Computed values

TaNbW2B4 in Pmm2
functional: r²SCAN
elastic constant C44: 247 GPa
elastic constant C55: 202 GPa
elastic constant C66: 264 GPa

Na3CoO2 in P42/mnm
functional: r²SCAN
elastic constant C11: 67.1 GPa
elastic constant C12: 47.2 GPa
elastic constant C13: 21.0 GPa
elastic constant C33: 80.5 GPa
elastic constant C44: 6.9 GPa
elastic constant C66: 31.8 GPa

O3-potassium chromium disulfide
functional: r²SCAN
elastic constant C11: 125 GPa
elastic constant C12: 31.3 GPa
elastic constant C13: 33.0 GPa
elastic constant C33: 108 GPa
elastic constant C44: 37.6 GPa
elastic constant C14: 15.3 GPa

Dy8Rh5C12 in C2/m
functional: r²SCAN
elastic constant C44: 61.1 GPa
elastic constant C55: 78.5 GPa
elastic constant C66: 54.4 GPa
elastic constant C15: -28.5 GPa
elastic constant C25: 8.2 GPa
elastic constant C35: -34.1 GPa

NbFeP2 in Pnma
functional: r²SCAN
elastic constant C11: 248 GPa
elastic constant C12: 90.5 GPa
elastic constant C13: 93.2 GPa
elastic constant C22: 335 GPa
elastic constant C23: 120 GPa
elastic constant C33: 271 GPa

ordered LaMg0.25Zn0.75 in Pmmm
functional: r²SCAN
elastic constant C11: 64.8 GPa
elastic constant C12: 34.5 GPa
elastic constant C13: 35.7 GPa
elastic constant C22: 83.7 GPa
elastic constant C23: 13.2 GPa
elastic constant C33: 85.3 GPa

RuO2F in Pnna
functional: r²SCAN
elastic constant C44: 29.6 GPa
elastic constant C55: 30.9 GPa
elastic constant C66: 12.6 GPa

ThAl4C4 in I4/m
functional: r²SCAN
elastic constant C16: -15.3 GPa

ScCrCo2Sb2 in Pmn21
functional: r²SCAN
elastic constant C11: 176 GPa
elastic constant C12: 57.1 GPa
elastic constant C13: 56.6 GPa
elastic constant C22: 178 GPa
elastic constant C23: 46.8 GPa
elastic constant C33: 195 GPa

YSnOSe2 in P4/nmm
functional: r²SCAN+rVV10
elastic constant C11: 153 GPa
elastic constant C12: 49.4 GPa
elastic constant C13: 25.4 GPa
elastic constant C33: 61.7 GPa
elastic constant C44: 14.0 GPa
elastic constant C66: 55.0 GPa

CsK4AuBi2 in P63/mmc
functional: r²SCAN+rVV10
elastic constant C11: 26.0 GPa
elastic constant C12: 12.1 GPa
elastic constant C13: 4.9 GPa
elastic constant C33: 39.4 GPa
elastic constant C44: 0.1 GPa

BiMgO(AsO4) in P-1
functional: r²SCAN
elastic constant C11: 135 GPa
elastic constant C12: 42.0 GPa
elastic constant C13: 41.3 GPa
elastic constant C22: 146 GPa
elastic constant C23: 41.5 GPa
elastic constant C33: 132 GPa